Calculated properties

crystal & system & functional & remark & core-level Ga 2p binding-energy shift (relative to its element's mean in the defect-free film) [eV] \\
\hline
low-density amorphous InGaZnO$_4$ (5.53 g/cm³) & Ga atom (neighbours O at 1.82, 1.84, 1.85 and 1.99 Å; nearest metal Zn at 3.13 Å; 2.27 Å from the defect) at an O vacancy (charge +2; the missing O was bonded to 1 Ga and 2 Zn; nearest metals Zn at 2.2 Å, Ga at 2.3 Å, Zn at 2.5 Å, Zn at 3.1 Å and Ga at 3.7 Å) & r2SCAN ΔSCF & not checked against measurements; a learned potential made the glass; without the cell's charged background, about 0.2 eV higher per unit of positive charge & 0.06 \\